With r2SCAN, we obtain for Np2Ni3Si5 (space group Ibam) a theoretical density of 8.63 g/cm^3, an energy relative to competing phases of -22 meV/atom, a cohesive energy (E_coh) of 5.33 eV/atom and a DOS at EF of 0.28 per eV per atom.

Calculations on Sc5Pd2Ga5 (space group Immm) with PBEsol yield a theoretical density of 6.07 g/cm^3, an energy relative to competing phases of 34 meV/atom and a DOS at EF of 0.69 per eV per atom.

Calculations on Al3Pt4Ca2 (space group Cmce) with r2SCAN yield a theoretical density of 9.76 g/cm^3, an energy relative to competing phases of 9 meV/atom, a cohesive energy (E_coh) of 5.29 eV/atom and a DOS at EF of 0.34 per eV per atom.

With r2SCAN, we obtain for SnBa3O5 (space group I4/mcm) a theoretical density of 6.11 g/cm^3, an energy relative to competing phases of 111 meV/atom and a cohesive energy (E_coh) of 5.15 eV/atom.

With r2SCAN, we obtain for ordered HgSe0.25S0.75 (space group Pmn2_1) a theoretical density of 7.54 g/cm^3, an energy relative to competing phases of 28 meV/atom and a cohesive energy (E_coh) of 1.87 eV/atom.

Calculations on Au6Mg12Ba (space group R-3m) with r2SCAN yield a theoretical density of 6.28 g/cm^3, an energy relative to competing phases of 33 meV/atom, a cohesive energy (E_coh) of 2.75 eV/atom and a DOS at EF of 0.38 per eV per atom.

With r2SCAN, we obtain for AlTaN2 (space group P63/mmc) a theoretical density of 10.40 g/cm^3, an energy relative to competing phases of 114 meV/atom and a cohesive energy (E_coh) of 6.66 eV/atom.

With r²SCAN+U, we obtain for Cu16Cd7PdO32 (space group I-4) a theoretical density of 6.78 g/cm^3, an energy relative to competing phases of 43 meV/atom and a DOS at EF of 0.15 per eV per atom.